Calculated properties

Q: What does r2SCAN+rVV10 give for C24H12Cl4FeO10S8 (C2/m)?
A: The mean atoms-in-molecules (AIM) basin volume for Fe is 8.3 Å^3, the mean atoms-in-molecules (AIM) basin volume for H is 3.7 Å^3, the mean atoms-in-molecules (AIM) basin volume for C is 9.3 Å^3, the mean atoms-in-molecules (AIM) basin volume for O is 15.6 Å^3, the mean atoms-in-molecules (AIM) basin volume for S is 24.1 Å^3 and the mean atoms-in-molecules (AIM) basin volume for Cl is 29.5 Å^3.

Task: estimate the r2SCAN meta-GGA result for the Ba-Mg-Pd-Zn compound Ba2Mg6PdZn (Fm-3m).
Answer: mean atoms-in-molecules (AIM) basin volume for Ba 33.9 Å^3, mean atoms-in-molecules (AIM) basin volume for Mg 14.8 Å^3, mean atoms-in-molecules (AIM) basin volume for Pd 66.1 Å^3 and mean atoms-in-molecules (AIM) basin volume for Zn 59.9 Å^3

Q: What does r2SCAN meta-GGA give for the Y-Fe-Ni compound YFeNi4 (P-6m2)?
A: The mean atoms-in-molecules (AIM) basin volume for Y is 14.4 Å^3, the mean atoms-in-molecules (AIM) basin volume for Fe is 12.4 Å^3 and the mean atoms-in-molecules (AIM) basin volume for Ni is 13.8 Å^3.

Task: estimate the r2SCAN+rVV10 result for Hf2PS2 (R-3m).
Answer: mean atoms-in-molecules (AIM) basin volume for Hf 12.6 Å^3, mean atoms-in-molecules (AIM) basin volume for P 22.4 Å^3 and mean atoms-in-molecules (AIM) basin volume for S 27.2 Å^3

Task: estimate the r2SCAN meta-GGA result for AgPtF5 (C2/c).
Answer: mean atoms-in-molecules (AIM) basin volume for Ag 18.7 Å^3, mean atoms-in-molecules (AIM) basin volume for Pt 13.0 Å^3 and mean atoms-in-molecules (AIM) basin volume for F 14.7 Å^3

Q: What does r2SCAN meta-GGA give for Mg4Cu2Ga3 (C2/m)?
A: The mean atoms-in-molecules (AIM) basin volume for Mg is 7.1 Å^3, the mean atoms-in-molecules (AIM) basin volume for Cu is 22.7 Å^3 and the mean atoms-in-molecules (AIM) basin volume for Ga is 27.6 Å^3.

Q: What does r2SCAN+U give for cesium manganese fluoride (Cs4MnF6) (R-3c)?
A: The mean atoms-in-molecules (AIM) basin volume for Cs is 35.2 Å^3, the mean atoms-in-molecules (AIM) basin volume for Mn is 9.9 Å^3 and the mean atoms-in-molecules (AIM) basin volume for F is 16.4 Å^3.

Task: estimate the r2SCAN meta-GGA result for Zr4AlSi (I422).
Answer: mean atoms-in-molecules (AIM) basin volume for Zr 19.1 Å^3, mean atoms-in-molecules (AIM) basin volume for Al 19.6 Å^3 and mean atoms-in-molecules (AIM) basin volume for Si 25.2 Å^3

Q: What does r2SCAN+rVV10 give for C16H22La2O14P4 (P-1)?
A: The mean atoms-in-molecules (AIM) basin volume for La is 18.3 Å^3, the mean atoms-in-molecules (AIM) basin volume for H is 5.0 Å^3, the mean atoms-in-molecules (AIM) basin volume for C is 10.7 Å^3, the mean atoms-in-molecules (AIM) basin volume for P is 3.5 Å^3 and the mean atoms-in-molecules (AIM) basin volume for O is 17.7 Å^3.

Q: What does r2SCAN+rVV10 give for ordered Ba0.5Ca0.5As (P-62m)?
A: The mean atoms-in-molecules (AIM) basin volume for Ba is 28.7 Å^3, the mean atoms-in-molecules (AIM) basin volume for Ca is 16.1 Å^3 and the mean atoms-in-molecules (AIM) basin volume for As is 39.6 Å^3.

Task: estimate the r2SCAN meta-GGA result for ZrTaC2 (R-3m).
Answer: mean atoms-in-molecules (AIM) basin volume for Zr 11.2 Å^3, mean atoms-in-molecules (AIM) basin volume for Ta 11.1 Å^3 and mean atoms-in-molecules (AIM) basin volume for C 12.9 Å^3

Q: What does r2SCAN meta-GGA give for nickel indium carbide (Ni6In2C) (Fm-3m)?
A: The mean atoms-in-molecules (AIM) basin volume for Ni is 11.5 Å^3, the mean atoms-in-molecules (AIM) basin volume for In is 14.7 Å^3 and the mean atoms-in-molecules (AIM) basin volume for C is 7.8 Å^3.

Task: estimate the r2SCAN+rVV10 result for SiTe (silicon monotelluride) (P-3m1).
Answer: mean atoms-in-molecules (AIM) basin volume for Si 16.0 Å^3 and mean atoms-in-molecules (AIM) basin volume for Te 35.6 Å^3

Task: estimate the r2SCAN meta-GGA result for francium silver fluoride (FrAgF6) (R-3m).
Answer: mean atoms-in-molecules (AIM) basin volume for Fr 38.9 Å^3, mean atoms-in-molecules (AIM) basin volume for Ag 9.7 Å^3 and mean atoms-in-molecules (AIM) basin volume for F 17.0 Å^3

Q: What does r2SCAN meta-GGA give for barium gadolinium protactinium oxide (Ba2GdPaO6) (C2/m)?
A: The mean atoms-in-molecules (AIM) basin volume for Ba is 24.2 Å^3, the mean atoms-in-molecules (AIM) basin volume for Gd is 14.4 Å^3, the mean atoms-in-molecules (AIM) basin volume for Pa is 15.4 Å^3 and the mean atoms-in-molecules (AIM) basin volume for O is 15.3 Å^3.

Q: What does r2SCAN+rVV10 give for Cs4LaAc3Se8 (R-3m)?
A: The mean atoms-in-molecules (AIM) basin volume for Cs is 40.0 Å^3, the mean atoms-in-molecules (AIM) basin volume for La is 23.0 Å^3, the mean atoms-in-molecules (AIM) basin volume for Ac is 26.3 Å^3 and the mean atoms-in-molecules (AIM) basin volume for Se is 42.4 Å^3.

Task: estimate the r2SCAN meta-GGA result for TiP4O12 (Pbcn).
Answer: mean atoms-in-molecules (AIM) basin volume for Ti 6.8 Å^3, mean atoms-in-molecules (AIM) basin volume for P 2.9 Å^3 and mean atoms-in-molecules (AIM) basin volume for O 16.9 Å^3

Q: What does r2SCAN meta-GGA give for the Ca-Au-Al compound CaAu2Al (R-3m)?
A: The mean atoms-in-molecules (AIM) basin volume for Ca is 14.3 Å^3, the mean atoms-in-molecules (AIM) basin volume for Au is 31.2 Å^3 and the mean atoms-in-molecules (AIM) basin volume for Al is 10.0 Å^3.

Q: What does r2SCAN meta-GGA give for TiCrGaC (P-6m2)?
A: The mean atoms-in-molecules (AIM) basin volume for Ti is 9.6 Å^3, the mean atoms-in-molecules (AIM) basin volume for Cr is 10.0 Å^3, the mean atoms-in-molecules (AIM) basin volume for Ga is 19.7 Å^3 and the mean atoms-in-molecules (AIM) basin volume for C is 11.4 Å^3.

Task: estimate the r2SCAN meta-GGA result for the Nb-Pd-Ag compound Nb3PdAg (I4mm).
Answer: mean atoms-in-molecules (AIM) basin volume for Nb 16.5 Å^3, mean atoms-in-molecules (AIM) basin volume for Pd 18.5 Å^3 and mean atoms-in-molecules (AIM) basin volume for Ag 18.1 Å^3

Task: estimate the r2SCAN+rVV10 result for strontium magnesium telluride (SrMgTe2) (R-3m).
Answer: mean atoms-in-molecules (AIM) basin volume for Sr 20.1 Å^3, mean atoms-in-molecules (AIM) basin volume for Mg 7.1 Å^3 and mean atoms-in-molecules (AIM) basin volume for Te 48.9 Å^3

Q: What does r2SCAN+rVV10 give for C6H6O3 (P-1)?
A: The mean atoms-in-molecules (AIM) basin volume for C is 8.8 Å^3, the mean atoms-in-molecules (AIM) basin volume for H is 5.3 Å^3 and the mean atoms-in-molecules (AIM) basin volume for O is 15.2 Å^3.

Q: What does r2SCAN+U+rVV10 give for CsMnICl2 (R-3m)?
A: The mean atoms-in-molecules (AIM) basin volume for Cs is 41.1 Å^3, the mean atoms-in-molecules (AIM) basin volume for Mn is 11.6 Å^3, the mean atoms-in-molecules (AIM) basin volume for I is 44.7 Å^3 and the mean atoms-in-molecules (AIM) basin volume for Cl is 34.4 Å^3.

Task: estimate the r2SCAN meta-GGA result for calcium scandium sulfide (CaSc4S6) (Cmcm).
Answer: mean atoms-in-molecules (AIM) basin volume for Ca 13.2 Å^3, mean atoms-in-molecules (AIM) basin volume for Sc 10.5 Å^3 and mean atoms-in-molecules (AIM) basin volume for S 26.9 Å^3